half-Heusler PtTiGe [F-43m, #216], point defect Br_Ge, substituted fraction x = 1/8 by PET-OMat-S (machine-learned potential) → energy of substitution 2.9 eV
magnesium nickel oxide MgNiO2 [Pmmm, #47], point defect N_O (next to 4 Mg and 2 Ni), substituted fraction x = 1/24 by r2SCAN meta-GGA → energy of substitution 5.1 eV
ZnTiSiO5 [Cc], Sb substituting for Si, 1 in 4 by r²SCAN+D3(BJ) (remark: doubtful: it includes the strain energy of another functional's geometry) → energy of substitution 6.8 eV
platinum silicide Pt2Si [P31m, #157], point defect Nb_Pt (4-fold site), substituted fraction x = 1/18 by MS-PBEl (remark: doubtful: a reported test of magnetic order or of stability may not show what is said of it) → energy of substitution 1.5 eV
AlGa3P2As2 [P-4m2, #115], point defect Be_Al, substituted fraction x = 1/4 by DFT (PBEsol) → energy of substitution 1.1 eV
strontium tantalum oxide SrTa4O11 [P6_322, #182], point defect Sc_Ta (site 1 of 2), substituted fraction x = 1/8 by optPBE-vdW → energy of substitution 3.8 eV
D024 Pd3Ti, point defect In_Pd (site 2 of 2), substituted fraction x = 1/36 by BEEF-vdW → energy of substitution 0.8 eV
GeGa4Se7 [Pc], Cl substituting for Se (site 2 of 7), 1 in 28 by DFT (PBEsol) (remark: doubtful) → energy of substitution 0.8 eV